Task: estimate the rev-vdW-DF2 result for C2H6Hg (P21/c) (at 1.5 GPa).
Answer: CBM effective mass 0.84 m₀